First-principles data

crystal  symmetry  theory  lowest direct exciton binding energy [eV]  lowest bright exciton energy [eV]  n at 589 nm including e–h interaction
CsRbAs2F8  C2  HSE06+BSE  2.210  4.052  1.606